Computed values

HSE06 on r2SCAN geometries predicts that boron interstitial at the 90° Shockley partial in C (space group #227) (Burgers vector 1/6⟨112⟩, line along ⟨110⟩, glide plane (111), core structure: glide set, with the double-period reconstruction, one defect per 10.1 Å of line) (remark: the same calculation in r2SCAN missed its lab check in Si) has a dislocation binding energy for a Fermi level 0.01 eV above the valence band maximum, positive if attractive of 7.25 eV and a dislocation binding energy for a Fermi level 4.81 eV above the valence band maximum, positive if attractive of 8.13 eV.
RPBE//rev-vdW-DF2 gives splitting of AlH₃(N(CH₃)₃)* into AlH₃* and N(CH₃)₃* on the Ru(0001) surface precovered with 11.8 F per nm² (surface cell area 1.02 nm²) (remark: only an estimate, as no saddle converged; the clean surface's value is doubtful) a difference in gas-referenced transition-state energy between the covered and clean surfaces (covered − clean) of 0.77 eV.
DFT (r2SCAN) gives Fᵢ–Ti_Zr in monoclinic ZrO₂ (space group #14) (charge state -1) (remark: such values missed their lab check) an initial-state chemical shift of the oxygen 1s binding energy for one atom 3.2 Å from the centre of the defect, referenced to the perfect lattice of -0.30 eV, an initial-state chemical shift of the oxygen 1s binding energy for one atom 3.3 Å from the centre of the defect, referenced to the perfect lattice of -0.30 eV, an initial-state chemical shift of the oxygen 1s binding energy for one atom 3.4 Å from the centre of the defect, referenced to the perfect lattice of -0.26 eV, an initial-state O 1s BE shift vs. pristine bulk (one atom at 3.6 Å from the defect center, lower-valued of 2 distinct environments there) of -0.36 eV, an initial-state ΔE_B(O 1s) w.r.t. perfect crystal (one atom at r = 3.6 Å from defect center, higher-valued of 2 site types at this r) of -0.08 eV and an initial-state chemical shift of the oxygen 1s binding energy for one atom 4.4 Å from the centre of the defect, referenced to the perfect lattice of -0.26 eV.
DFT (PBEsol) predicts that Nb3 cluster on Rh(111) (most stable cluster geometry obtained, surface reaction not included) (remark: the same calculation in r2SCAN+rVV10 missed its lab check) has an energy gain per atom on clustering of isolated adatoms (positive if clustering is favourable) of -0.23 eV, a single-atom removal energy, referenced to an isolated adatom on the surface of -0.31 eV and an excess energy per atom relative to the bulk metal of 0.27 eV.
DFT (r2SCAN) predicts that a Ga atom (with a share of the trapped electrons; neighbours O at 1.86, 1.94 and 2.00 Å; nearest metal Ga at 2.49 Å; 2.25 Å from the defect) at an O vacancy (charge 0; the missing O was bonded to 3 Ga; nearest metals Ga at 2.2 Å, Ga at 2.3 Å, Ga at 2.3 Å, Zn at 2.8 Å and Ga at 3.1 Å) in amorphous In-Ga-Zn oxide (In:Ga:Zn = 1:4:1) (remark: such values missed their lab check; a learned potential made the glass; includes a lasting rearrangement of the glass) has a nuclear quadrupole coupling constant C_Q of ⁷¹Ga of -21.8 MHz and an EFG asymmetry parameter η of 0.66.
HISS predicts that a P-site vacancy with H added, near the interface of Al₂O₃ on InP(001) terminated by In (depth 2.0 Å in InP from interface 1, upper cation-terminated InP(001)/Al₂O₃ interface) (remark: one site in one model; includes a wider rearrangement of the stack; its depth differs with its charge; not checked against measurements) has a dissociation energy for release of a free H atom, defect charge q = -1 in both initial and final states of 2.38 eV.
r2SCAN+rVV10 gives a Co atom (bonded to 4 C and Co) of intact adsorbed dicobalt hexacarbonyl tert-butylacetylene on β-Si₃N₄ (0001) surface without adsorbates (adsorbate coverage of 0.67 per nm²) (remark: the surface is metastable, as it has a lower form; partly dissociated, with a bond stretched by over 18%; at best metastable, as a reacted form is lower; a bond of the surface opens) a smallest bond length d(Co–C) of 1.71 Å, a longest Co–C bond of 2.02 Å, an interatomic distance between bonded Co atoms of 2.60 Å and a z − z(top heavy atom of the adsorbate-free surface) of 1.4 Å.
PBEsol on HSE06 geometries predicts that the Mg_B defect in h-BN (at the measured lattice, charge 0, spin 1/2, about C1 symmetry, nucleus: N with 2 B at 1.39 to 1.41 Å and 1 Mg at 1.93 Å, 2.72 Å from the atom with the most spin) has a ¹⁴N Fermi contact hyperfine constant of 20.9 MHz, a nitrogen-14 anisotropic hyperfine parameter (A∥ − a)/2 of 10.8 MHz, a quadrupolar coupling constant C_Q for nitrogen-14 of -1.76 MHz and a N↑ − N↓ in the atom's Voronoi cell of 0.214 electrons.
CCSD(T)//ωB97X-D3(BJ) gives the gas-phase dissociation Co(CO)(NO)(N2) → Co(CO)(NO) + N2 (remark: not checked against measurements; some of this molecule's thresholds have a large triples correction) a bond dissociation energy D_0 of 0.82 eV.
DFT (PBEsol) predicts that a rutile cell of 12 TiO₂ formula units in which 2 Zn and 4 Ta occupy Ti sites (lowest arrangement found, stress-free, space group Cmmm, the ideal rutile cell's axes a ≤ b) (remark: not checked against measurements) has a unit-cell dimension a of 4.659 Å, a b lattice parameter of 4.659 Å, a c of 3.008 Å, a V_cell/Z of 32.65 Å³ and a largest deviation of α, β or γ from 90° of 0.4 deg.
RPBE on r2SCAN geometries gives a recoiling Sb atom in Sb2Te3 (tetradymite structure, bonded to 6 Te, 140-atom cell at 0 K, at r2SCAN+rVV10's lattice, kicked about 3° off the line of one of its bonds, towards that neighbour, 3° from pointing at a bonded neighbour, 54° from the c axis, on a line that passes 0.1 Å from the Te atom 3.0 Å ahead, one trajectory after a recoil of 14.3 eV) (remark: not checked against measurements) a stored defect energy after relaxation of 3.15 eV.
DFT (r2SCAN) gives an additional Cl atom in a-Ti₄₂C₁₇N₄₁ (in one cell, at the most stable site, with nearby atoms Ti 2.38, Ti 2.42, N 2.64, Ti 2.98 Å away, without zero-point energy) (remark: not checked against measurements; a learned potential made the glass) a dissolution energy per atom from gaseous Cl₂ at the most stable site of -1.67 eV.
DFT (r2SCAN) gives an O atom (bonded to 3 Ga; 3.36 Å from the defect) at interstitial H (charge +1; as a hydroxyl; nearest metals Ga at 2.3 Å, Ga at 2.6 Å, Ga at 2.8 Å, Ga at 2.8 Å and Ga at 2.8 Å) in amorphous ternary oxide containing indium and gallium in a mole ratio of 1 to 5 (remark: not checked against measurements; a learned potential made the glass; without the cell's charged background, about 0.2 eV higher per unit of positive charge; with the core hole its sign may differ) an initial-state O 1s core-level shift (CLS) from the mean O binding energy in the defect-free film of 0.19 eV and an initial-state O 1s core-level shift (CLS) from the same atom's binding energy in the pristine structure of -0.03 eV.
harmonic transition-state theory on RPBE//rev-vdW-DF2 predicts that the reaction cyclo[CCCCCHCH]* → CCCHCHCC* on Si/Ti-terminated Ti5Si3(0001) (remark: the program warned about an electronic state) has a log10 k_f(200 °C) in s⁻¹ of 3.4, a log10 k_f(300 °C) in s⁻¹ of 5.2, a log10 k_f(400 °C) in s⁻¹ of 6.5 and a log10(k_−1/s⁻¹), reverse step, T = 300 °C of 0.5.
CCSD(T)//ωB97X-D3(BJ) predicts that the gas-phase dissociative electron attachment e⁻ + WCl5(OH) → WCl4(OH) + Cl⁻ (remark: not checked against measurements; some of this molecule's thresholds have a large triples correction) has a 0 K thermochemical limit for the reaction of -1.45 eV.
DFT (r2SCAN) gives a Ga atom (bonded to 4 O; to 5 O without the defect; 3.69 Å from the defect) at interstitial H (charge -1; as H on metal; nearest metals In at 1.8 Å, Ga at 2.1 Å, In at 2.7 Å, In at 2.9 Å and In at 3.3 Å) in amorphous ternary oxide containing indium and gallium in a mole ratio of 3 to 1 (remark: such values missed their lab check; a learned potential made the glass; usually not the lowest form at this charge) a nuclear quadrupole coupling constant C_Q of ⁷¹Ga of 16.6 MHz and an EFG asymmetry parameter η of 0.81.
HISS predicts that F on O's site in Si2N2O (space group Cmc21) (net spin 0 μB at charge +1 and 1 μB at charge 0) (remark: one charge is never the lowest (negative U); such values missed their lab check) has a vertical photoionization energy for electron emission from charge state 0 of 5.16 eV and a vertical emission energy for radiative capture of a hole by the defect in charge state 0 of 2.27 eV.
LAK on r2SCAN+rVV10 geometries gives hexagonal 2H-MoTe₂ (P63/mmc) with Te sites 1% occupied by F (2.6×10²⁰ dopants/cm³) (bulk vdW solid, neutral dopant array, undoped-host lattice parameters from r2SCAN+rVV10, site point group m, SOC off) (remark: not checked against measurements; another form is close in energy, and other methods may prefer it; one dopant per cell can't show mixed charge states) a number of free charge carriers in the host bands per impurity atom of 0.00.
RPBE + harmonic transition-state theory on rescaled r2SCAN geometries and vibrations gives migration of the carbon interstitial in TaB₂ (space group #191) (along the fastest diffusion direction, in the (001) plane) (remark: not checked against measurements; the real crystal is probably full of vacancies, unlike this ideal one; most of the impurity would be trapped at vacancies, so a measured diffusivity would be lower) a log10 of the diffusion coefficient in m²/s at 100 °C of -14.8, a log10 of the diffusion coefficient in m²/s at 400 °C of -11.2, a log10 of the diffusion coefficient in m²/s at 800 °C of -9.6, an apparent activation energy of the diffusion coefficient at 400 °C of 0.59 eV and a log₁₀[D₀/(m² s⁻¹)] at 400 °C of -6.9.
RPBE predicts that diffusion of the pair of substitutional Sb and a vacancy on Si sites along the (131) twin boundary in C54 TiSi2 (with a the shortest axis and c the longest) (remark: not checked against measurements) has an activation energy for migration along [101̄] of 1.67 eV, an in-plane diffusion barrier ⊥ [101̄] of 1.94 eV, a lowest activation energy for migration along the boundary minus that in the bulk of 0.76 eV and a migration barrier in the easiest direction minus the bulk's, plus the segregation energy of -0.45 eV.
DFT (r2SCAN) predicts that an H atom (neighbours Zn at 1.69 Å (which has 4 O), In at 1.94 Å (5 O); nearest O at 2.39 and 2.48 Å) at an O vacancy with one H 3.0 Å away (charge 0; as H on metal; the missing O was bonded to 1 In, 1 Ga and 1 Zn; the metals nearest to the vacant site are Zn at 1.7 Å, In at 2.1 Å, Ga at 2.5 Å, Zn at 3.2 Å and Zn at 3.5 Å) in amorphous InGaZnO4 (cooled at 270 K/ps) (remark: a learned potential made the glass; this form is never the stable one in HSE06) has a s-channel spin population in the atom's projector augmented-wave sphere of 0.003 electrons.
r2SCAN+rVV10 gives the reaction O-SiMe2(NMe2)* + O → O-SiOMe(NMe2)* + Me (ligand's substitution by a radical; following O-H* + SiMe2(NMe2)2 → O-SiMe2(NMe2)* + HNMe2; the grafted Si is bonded to one O of the surface) on α-cristobalite SiO2(101) with 4.9 single silanols per nm² (1.63 nm² cell) a change in slab dipole per cell along the outward normal from before to after the step, once any volatile product has left of 0.05 e Å.
HSE06 on r2SCAN geometries predicts that an O atom (bonded to 3 In and 1 Zn; 2.58 Å from the defect) at interstitial H (charge -1; as a hydroxyl; nearest metals Zn at 2.5 Å, Zn at 2.6 Å, In at 2.7 Å, In at 2.8 Å and In at 2.9 Å) in amorphous ternary oxide containing indium and zinc in a mole ratio of 2 to 1 (remark: such values missed their lab check; a learned potential made the glass; metals trap two of the electrons, and in HSE06 such forms are almost never as stable as charge +1; includes a lasting rearrangement of the glass) has a ¹⁷O quadrupole coupling constant (C_Q) of 3.57 MHz.
harmonic transition-state theory on r2SCAN+rVV10//rev-vdW-DF2 gives the dissociation of adsorbed CpH into adsorbed Cp and H on Cu(111) (remark: the same calculation in rev-vdW-DF2 missed its lab check on barriers) a log10 k_f(200 °C) in s⁻¹ of 8.6, a log10 k_f(300 °C) in s⁻¹ of 9.4, a log10 k_f(400 °C) in s⁻¹ of 10.0, a log10 of the reverse rate constant in s⁻¹ at 300 °C, per site at unit coverages of 3.3 and a log10 of the reactive uptake coefficient per gas-surface collision at T = 300 °C of 0.0.